Simulation summary

formula	case	theory	remark	site-averaged O K-edge NEXAFS centroid for the 5 atoms with a first coordination shell of 3 In and 1 Zn (528–548 eV window, 1 eV broadening, calibrated to the experimental peak position of ZnO) [eV]	site-averaged O K-edge NEXAFS centroid for the 5 atoms with a first coordination shell of 1 In and 2 Ga (528–548 eV window, 1 eV broadening, calibrated to the experimental peak position of ZnO) [eV]	E_centroid (O K-edge XAS, 528–548 eV, 1 eV broadening, calibrated to expt. ZnO peak, avg. of the 6 sites bonded to 1 In + 1 Ga + 1 Zn) [eV]	E_centroid (O K-edge XAS, 528–548 eV, 1 eV broadening, calibrated to expt. ZnO peak, avg. of the 7 sites bonded to 1 In + 1 Ga + 2 Zn) [eV]	site-averaged O K-edge NEXAFS centroid for the 5 atoms with a first coordination shell of 1 In and 3 Zn (528–548 eV window, 1 eV broadening, calibrated to the experimental peak position of ZnO) [eV]
amorphous InGaZnO4 (cooled at 270 K/ps)	random O atom, defect-free	r2SCAN with half a core hole	such values missed their lab check; a learned potential made the glass	538.36	538.94	538.82	538.87	538.77